With HSE06 on r2SCAN geometries, we obtain for cubic SrTiO3 (Pm-3m) with Mo on 12.5% of the Ti sites (2.1×10²¹ cm⁻³) (periodic array of neutral dopants, at the undoped r2SCAN lattice, no spin-orbit coupling) (remark: not checked against measurements; its carriers are neither clearly free nor bound) a calculated mean E − E_VBM of the second-lowest majority-spin Mo d level in the gap of 3.36 eV, a calculated bottom of the second-lowest majority-spin Mo d level in the gap (above the valence band edge) of 3.19 eV, a calculated top of the second-lowest majority-spin Mo d level in the gap (above the valence band edge) of 3.49 eV, a filling of the second-lowest in-gap Mo d level (majority spin) of 0.0 % and a share on Mo of the second-lowest majority-spin Mo d level in the gap of 58 %.